First-principles data

- pristine Co(0001), surface Co atom (bonded to 9 Co, and to C and Co of the adsorbate; level with the adsorbate-free surface's top heavy atom; one of 2 alike) beside intact adsorbed CoCp(CO)2, coverage = 1.19/nm2: RPBE ΔSCF on r2SCAN+rVV10 geometries (remark: its lab check passed, but had no case like this; about the mean of a spin-split line) XPS chemical shift of Co 2p3/2 from the substrate component -0.05 eV